DFT results

1. Cu2HgSnTe4 (space group I-42m), interstitial H: the study of a defect in HSE06 (with r2SCAN's lattice and size correction) formation energy of interstitial H⁺ at the valence-band top, from H2 gas, by HSE06 1.33 eV